{"compound": "Si-centred dangling bond with mixed Si₂O back-bonding near SiO2 on Si-strained Si0.75Ge0.25(001)", "system": "0.7 Å into the Si0.75Ge0.25 from interface 2, total charge +1, reaction: Si-H → bare Si + H on a nearby anion", "method": "r2SCAN", "remark": "one path at one site in one model; the same calculation in HSE06 missed its lab check", "saddle-point energy relative to the isolated neutral passivated site and a hole at the top of the Si0.75Ge0.25 valence band [eV]": 2.13}
{"compound": "ordered AlSb0.75As0.25", "space_group": "P-43m, no. 215", "system": "W interstitial defect (W_i), atomically ordered alloy", "method": "r2SCAN+rVV10", "Bader charge of the W atom in charge state +2 [e]": -0.04, "Bader charge of the W atom in charge state +1 [e]": -0.35, "Bader charge of the W atom in charge state 0 [e]": -0.67}
{"compound": "HfO2(-111) (monoclinic phase, bare surface)", "system": "ligand transfer O* + GeF4 → O-GeF3* + F*, which hands F to a top Hf atom (originally bonded to 6 O), surface unit cell of 1.31 nm²", "method": "r2SCAN+rVV10", "remark": "not checked against measurements; a higher saddle may lie on the way; the saddle covers only a later part of the step; the saddle covers only part of the step", "reverse reaction barrier [eV]": 0.00}
{"compound": "reaction Hf(MeCp)2(CH3)* → Hf(MeCp)(CH3)* + (MeCp)* on Hf/N-terminated HfN(100)", "method": "harmonic transition-state theory on rev-vdW-DF2", "remark": "this method missed its lab check on barriers; DFT didn't follow the whole path", "decadic logarithm of the forward rate coefficient in s⁻¹ at 200 °C": 5.1, "decadic logarithm of the forward rate coefficient in s⁻¹ at 300 °C": 6.7, "decadic logarithm of the forward rate coefficient in s⁻¹ at 400 °C": 7.7, "base-10 logarithm of the per-site reverse rate constant in s⁻¹ at 300 °C and unit coverages": -1.5}
{"compound": "InGaZnO4 (amorphous, surface OH: 6.9 nm⁻²)", "system": "band of the antisymmetric C-H stretch of CH3 bonded to C (4 modes per cell) at the reacting site before the step O-AlMe(OiPr)* + H2O → O-Al(OH)(OiPr)* + CH4 (earlier: AlMe2(OiPr) monomer binds at O-H and loses Me as CH4), 1.2 nm² supercell", "method": "rev-vdW-DF2", "remark": "one small patch, and a learned potential made the glass", "average bond length for the stretching mode [Å]": 1.102}
{"compound": "4H-SiC (P63mc) with Tl on 6.25% of the C sites (3.0×10²¹ cm⁻³)", "system": "periodic array of neutral dopants, site beside 4 Si (hexagonal), at the undoped r2SCAN lattice, site symmetry 3m, no spin-orbit coupling", "method": "r2SCAN", "remark": "not checked against measurements; the structure may be peculiar to so small a cell; another form is close in energy, and other methods may prefer it", "unfolded valence-band group velocity relative to the undoped host at the one-hole-per-dopant Fermi level": 0.73, "percentage of spectral weight left in the unfolded valence band at the level reached if each dopant contributed one hole [%]": 63, "Tl character of the VB at the one-hole-per-dopant Fermi level [%]": 0.3, "fraction of undoped valence-band states on the atom that the dopant replaces, at EF for one hole per dopant [%]": 4.6}
{"compound": "SiMe3(NMe2) adsorbed on amorphous Si3N4 with 4.3 F and 4.3 NH per nm²", "system": "non-dissociative adsorption, θ = 0.86 nm⁻²", "method": "r2SCAN+rVV10", "remark": "not checked against measurements; one small patch, and a learned potential made the glass; the surface is metastable, as it has a lower form", "binding energy to the surface (negative if bound) [eV]": -0.76}
{"compound": "gas-phase proton-transfer reaction AlH(CH3)2 + HBr → Al(CH3)2Br + H2", "method": "ωB97X-D3(BJ)", "newly formed Al–Br bond distance in product 1 [Å]": 2.27, "Mayer bond index for the Al-Br bond formed in the first product": 1.12, "Hirshfeld atomic charge of aluminum in product 1 [e]": 0.55, "length of the hydrogen–hydrogen bond formed in the second reaction product [Å]": 0.76, "MBO of the newly formed H–H bond in the second product": 1.00}
{"compound": "α-cristobalite SiO2(101) with 4.9 Si-CH3 per 100 Å²", "system": "etch step (*O)3Si(CH3) + HCl(g) → (*O)2SiCl(CH3) + *OH (HCl breaking the Si-O back bond), 1.63 nm² supercell", "method": "RPBE//r2SCAN+rVV10", "remark": "r2SCAN+rVV10 missed its lab check on barriers", "activation energy Ea with respect to the adsorbed reactant state [eV]": 1.74, "transition-state energy relative to the separated reactants [eV]": 1.77, "Ea,rev [eV]": 0.52}
{"compound": "Mo(PF3)6(g)/Si2H6(g) process that deposits one formula unit of solid MoSi2 and evolves 6 PF3(g) and 3 H2(g)", "method": "r2SCAN+rVV10//rev-vdW-DF2", "remark": "this method missed its lab check, putting depositions too far uphill", "free energy of reaction, ΔGr, at 200 °C and a partial pressure of 1 bar for each gas [eV]": -3.00, "free energy of reaction, ΔGr, at 300 °C and a partial pressure of 1 bar for each gas [eV]": -4.01, "free energy of reaction, ΔGr, at 400 °C and a partial pressure of 1 bar for each gas [eV]": -5.01}
{"compound": "additional S atom in a-WN", "system": "not ZPE-corrected, mean across cells", "method": "RPBE on rescaled r2SCAN geometries", "remark": "not checked against measurements; an unconverged hop may be higher; for H in metallic glasses such barriers are mostly above the measured ones; a learned potential made the glass", "Ea per atom for permeation from triplet S2(g) [eV]": 3.83}
{"compound": "initially adsorbate-free Cu(111) slab with F added at an areal density of 6.1 nm⁻²", "system": "recoil ejection of Cu from the surface, outward kick perpendicular to the surface on the Cu atom (9 Cu-Cu plus 1 Cu-F surface bonds, 1.44 Å below the top atom), 0.66 nm² supercell at 0 K", "method": "PBEsol on r2SCAN geometries", "remark": "the same calculation in r2SCAN missed its lab check on differences between elements' cohesive energies", "single-point removal energy of neutral Cu with no geometry optimization [eV]": 4.75}